the gas-phase reaction Pt(CO)3(PF3) → Pt(CO)3 + PF3 was studied in ωB97M(2)//PBE0-D3(BJ) (remark: not checked against measurements), where its bond dissociation enthalpy at 298 K equals 85.4 kJ mol⁻¹.

the gas-phase reaction Ti(OiPr)4 → Ti(OiPr)3 + OiPr was studied in ωB97M(2)//PBE0-D3(BJ) (remark: not checked against measurements), where its bond dissociation enthalpy at 298 K equals 410.6 kJ mol⁻¹.